First-principles data

Task: estimate the GGA-PBEsol result for RbK₂CuSe₂ in I4/mmm, No. 139.
Answer: extinction coefficient at 193 nm 0.850 and static refractive index n(0) averaged over directions 1.875